Pd2AgCu3 (space group Fddd)
functional: EAM (force field)
bulk modulus B: 143 GPa

trigonal TePCl (space group P3m1)
functional: rev-vdW-DF2
bulk modulus B: 36 GPa

tetragonal Nb$_4$Pt$_5$Pd (space group P4/mmm)
functional: PET-MAD-S 1.6 (machine-learned potential)
bulk modulus B: 204 GPa

tetragonal Mn$_2$FeIr$_2$CoGa$_2$ (space group P$\bar{4}$m2)
functional: PBEsol
bulk modulus B: 232 GPa

rhombohedral Sc$_3$AlSe$_3$S$_3$ (space group R3)
functional: MACE-MPA-0 (machine-learned potential)
bulk modulus B: 72 GPa

trigonal Co$_7$Au$_2$ (space group P$\bar{3}$1m)
functional: SevenNet-l3i5 (machine-learned potential)
bulk modulus B: 140 GPa

orthorhombic Ni$_3$GeS$_4$ (space group Pmm2)
functional: SevenNet-l3i5 (machine-learned potential)
bulk modulus B: 90 GPa

hexagonal HfNi$_7$ (space group P$\bar{6}$m2)
functional: MACE-MPA-0 (machine-learned potential)
bulk modulus B: 181 GPa

trigonal LiIrS$_2$ (space group P$\bar{3}$m1)
functional: LDA
bulk modulus B: 85 GPa

triclinic Cd$_2$Pb$_4$Se$_3$S$_3$ (space group P1)
functional: PET-OMAD-S (machine-learned potential)
bulk modulus B: 49 GPa

BaAt2 (space group P-3m1)
functional: rev-vdW-DF2
bulk modulus B: 10 GPa

orthorhombic CaCd (space group Pnma)
functional: r²SCAN
bulk modulus B: 32 GPa